DFT results

Calculations on the second transition state for Cd–Se bond cleavage in Cd(OH)(H2O)2-SeH (CdSe cluster model) by HBr in aqueous solution (3 further explicit waters, etchant at 1 mol/L, its parts already together, a path on which the metal first binds the new group; at this point: Cd-Se breaks) with ωB97M-V/SMD//B3LYP-D4 yield a WBI(Cd–Se_leaving) of 0.04, an IAO charge on the central Cd atom of 1.51 e and an IAO partial charge of the leaving selenium atom of -0.83 e.